Simulation summary

r2SCAN+rVV10 predicts that Te2O3F2 in P-1 has a phonon cutoff frequency of 796 cm⁻¹, a highest zone-center longitudinal optical phonon frequency of 796 cm⁻¹, a centroid of the phonon DOS of 316 cm⁻¹, a Debye temperature from the first moment of the phonon density of states of 605 K, a width of the widest forbidden frequency range between phonon bands of 18 cm⁻¹ and a vibrational energy at 0 K of 58.7 meV per atom. HSE06 with spin–orbit coupling gives electrons in La4N2S3 in Pnnm a (PF/τ)_max (300 K) of 5.0 ×10¹⁰ W/(m K² s), a (PF/τ)_max (600 K) of 15 ×10¹⁰ W/(m K² s) and a (PF/τ)_max (900 K) of 23 ×10¹⁰ W/(m K² s). r2SCAN+U gives NiSn(BO3)2 in No. 148 (T/K = 600) a median mean free path of heat-carrying phonons of 27 nm, a median group speed of heat-conducting phonon modes of 3.9 km/s and a median heat-carrier lifetime of 6.3 ps. r2SCAN+U predicts that V4O7F5 in P1 has a phonon cutoff frequency of 1051 cm⁻¹, a highest zone-center longitudinal optical phonon frequency of 1050 cm⁻¹, a centroid of the phonon DOS of 384 cm⁻¹, a Debye temperature from the first moment of the phonon density of states of 737 K, a width of the widest forbidden frequency range between phonon bands of 84 cm⁻¹ and a vibrational energy at 0 K of 71.5 meV per atom. HSE06 with spin–orbit coupling predicts that electrons in LiMgAs in F-43m has a Seebeck coefficient α for a doping density of 1e+18/cm³ at 600 K of -528 μV/K, a Seebeck coefficient α for a doping density of 1e+19/cm³ at 600 K of -331 μV/K and a Seebeck coefficient α for a doping density of 1e+20/cm³ at 600 K of -150 μV/K. DFT (r2SCAN) predicts that Pt2SnSi2 in No. 194 has an electron-phonon interaction constant λ_el-ph of 0.41, a Σλ_ν/λ for the three lowest phonon branches (ν = 1–3) of 27 %, a critical temperature for superconductivity of 0.28 K, an anisotropic T_c of 0.41 K, a T_c^McMillan of 0.35 K and an Allen–Dynes T_c of 0.35 K. DFT (r2SCAN) gives CsC4O2N2H3S in No. 12 a percent change in lattice parameter a per 1% change in volume of 0.54, a percentage b-axis strain at 1% volumetric strain of 0.06 and a percent change in lattice parameter c per 1% change in volume of 0.24. r2SCAN+rVV10 and r2SCAN gives SiS in Cmc21 a Tr(ε_∞)/3 of 7.10. DFT (r2SCAN) predicts that TbCuSb2 in No. 129 has a plasma frequency along the a axis of 6.1 eV and a plasma energy along the c axis of 2.2 eV. DFT (r2SCAN) gives Ti5Ge3 in No. 193 a 1D u_rms(Ti) at 298 K of 0.068 Å and a 1D u_rms(Ge) at 298 K of 0.066 Å. DFT (r2SCAN) gives Zr2Si (dizirconium silicide) in No. 140 an average second-order on-site IFC of Zr atoms of 165 N/m and an average second-order on-site IFC of Si atoms of 152 N/m. r2SCAN with spin–orbit coupling predicts that Ta2PdSe2S4 in No. 12 (remark: The undoped crystal's own electrons and holes change the coefficient by 10 μV/K or more up to 10²⁰ per cm³ at 300 K, up to 10²⁰ at 600 K and up to 10²¹ at 900 K, and the second set's often at heavier doping and lower temperature too. Those values, of which some even have their sign reversed, hang on the overlap, and on giving electrons and holes the same relaxation time. r2SCAN can close a real gap. HSE06 gives these bands no gap) has an undoped electrical conductivity over relaxation time along the best-conducting direction at 300 K of 180 ×10¹⁸ per Ω m s, an undoped electrical conductivity over relaxation time along the best-conducting direction at 600 K of 190 ×10¹⁸ per Ω m s, an undoped electrical conductivity over relaxation time along the best-conducting direction at 900 K of 190 ×10¹⁸ per Ω m s, a second-highest principal conductivity over scattering time at 300 K without doping of 22 ×10¹⁸ per Ω m s, a second-highest principal conductivity over scattering time at 600 K without doping of 22 ×10¹⁸ per Ω m s and a second-highest principal conductivity over scattering time at 900 K without doping of 21 ×10¹⁸ per Ω m s. r2SCAN+U gives AgCuFeF6 in No. 15 (T/K = 300) a median mean free path of heat-carrying phonons of 4.2 nm, a median group speed of heat-conducting phonon modes of 1.5 km/s and a median heat-carrier lifetime of 2.8 ps. r2SCAN+rVV10 gives Sn5Se4 in No. 14 (remark: without LO-TO splitting) an ω_max(Γ) of 202 cm⁻¹. DFT (r2SCAN) predicts that BiAl(BO3)2 in No. 5 has a longitudinal e_max of 1.22 C m⁻², a maximum thickness-mode electromechanical coupling coefficient k_t² of 26.1 %, a largest thickness-shear coupling k² of 26.4 %, a maximum e_31,f of 0.96 C m⁻² and a maximum harvesting FOM (e_31,f)²/(ε_0ε_r) of 13.0 GPa. DFT (r2SCAN) predicts that Ca4TiSn3Si4O20 in P-1 has a static k value of 15.